ordered YIn$_{0.2}$Al$_{0.8}$ (space group P4/mmm, tetragonal), neutral Y vacancy defect (VY) (site 1 of 3), 40-atom supercell, referenced to the pure elements / r2SCAN meta-GGA / energy of formation: 1.81 eV
chalcopyrite AgGaTe$_2$, Se substitutional on Ga (SeGa), 1 out of 8 / PET-OMat-S (machine-learned potential) / substitution energy E$_{sub}$: 1.99 eV
BaYP$_2$O$_8$ (space group P$\bar{3}$m1, trigonal), Si substitutional on P (SiP), 1 out of 6 / r2SCAN meta-GGA / electronic density of states near the Fermi level (within about 0.4 eV): 0.785 states/eV per atom
ordered Ga$_{0.75}$Al$_{0.25}$Te$_{0.25}$Se$_{0.75}$ (space group P3m1, trigonal), Br substitutional on Te (BrTe) (next to 3 Al), 1 out of 6 / SevenNet-l3i5+D3(BJ) (machine-learned potential) / substitution energy E$_{sub}$: -0.70 eV
Cu$_7$Zn (space group Fm$\bar{3}$m, cubic), neutral Zn-on-Cu antisite (ZnCu) (next to 10 Cu and 2 Zn), 32-atom simulation cell / r2SCAN meta-GGA / electronic density of states near the Fermi level (within about 0.4 eV): 0.272 states/eV per atom
ZrPt$_2$S$_6$ (space group C2/m, monoclinic), 2D slab, 2-layer slab / HSE06+D3 / nearest-neighbor distance averaged over all atoms: 2.397 Å / out-of-plane distance between the outermost atoms: 8.752 Å / average interlayer spacing: 5.810 Å
In$_3$GaAl$_3$P$_7$ (space group Cm, monoclinic), neutral P vacancy defect (VP) (site 3 of 7), 42-atom simulation cell / SOGGA (remark: doubtful: the moment doesn't fit the electron count, so bands are partly filled on this k-mesh) / net μ$_{spin}$ per cell: 0.875 μB / maximum site-projected spin moment: 0.051 μB
Hf$_3$Se$_2$ (space group I4/mmm, tetragonal), 2D slab, 3-layer slab / HSE06+D3(BJ) / calculated band gap E$_g$: 0.00 eV
Zr$_5$In$_3$, thin film exposing the (110) face, ~8 Å slab cut parallel to {101} of the tetragonal parent structure, with Al occupying the outermost In sites / HSE12 / calculated band gap E$_g$: 0.00 eV
Zr$_5$Te$_4$ (space group I4/m, tetragonal), (101) surface, 7.2 Å thin film / DFT (PBEsol) / calculated band gap E$_g$: 0.00 eV
MgSn$_4$Te$_5$ (space group C2/m, monoclinic), Bi substitutional on Sn (BiSn) (site 2 of 2), 1 out of 12 / DFT (PBEsol) / a: 7.628 Å / lattice parameter b: 4.416 Å / lattice parameter c: 18.16 Å / mean dopant-site bond length (CN = 6): 3.153 Å / change in average atomic volume: 0.489 %
V$_2$Pd$_3$ (space group I4/mmm, tetragonal) / SCAN+rVV10 / electronic density of states near the Fermi level (within about 0.4 eV): 0.902 states/eV per atom